First-principles data

Q: What does r²SCAN+rVV10 with HSE06 band edges give for F-43m TiNiSn(110) on P-3m1 BaMg2Sb2(0001)?
A: The ΔEv (film relative to the substrate) is 0.36 eV and the ΔEc (film relative to the substrate) is -0.21 eV.